Crystal	Space group	Theory	Remark	Magnetic moment [μB/atom]	measured
hexagonal Nb2AuAl3	P63/mmc	r2SCAN	-	0.00	-
monoclinic BaErAgS3	C2/m	r2SCAN	4f moments left out	0.00	-
cubic Ca6HfO8	Fm-3m	r²SCAN0	-	0.00	-
orthorhombic K2CuAsSe4	Fddd	r2SCAN	-	0.00	-
monoclinic Fe3Pd8	C2/m	r2SCAN	-	1.11	-
GaGeS3	P-31m	r²SCAN+rVV10	-	0.00	-
monoclinic Y2ZnO4	C2/m	r2SCAN	-	0.00	-
orthorhombic In2VO5	Pnma	HSE06	the magnetic order is undecided	0.12	-
monoclinic Ba7SrGa32O56	C2	r2SCAN	-	0.00	-
CaGe2O5	Pbam	r²SCANh	-	0.00	-
orthorhombic WO3	Pnma	HSE06	-	0.00	-
tetragonal Ni2MnGa	I4/mmm	r2SCAN	-	1.18	Ni2MnGa (Fm-3m): saturation moment per atom 1 μB (bulk samples)
tetragonal KAg2SbS4	I-42m	r2SCAN	-	0.00	-
Sr2Ag6In	P-3m1	revTPSS	-	0.00	-
monoclinic AgMgGaTe3	Cm	HSE06+D3	-	0.00	-
monoclinic AlTaO4	P2/c	r²SCAN+rVV10	-	0.00	-